With r2SCAN+U, we obtain for Nd8NiCr7O24 (P-1) a formation energy from the elements of -3.1 eV per atom.
Calculations on CuErBaS<sub>3</sub> (Cmcm) with HSE06 (remark: 4f levels left out) yield a calculated minimum direct energy gap of 2.32 eV and a calculated fundamental gap including spin–orbit effects of 2.04 eV.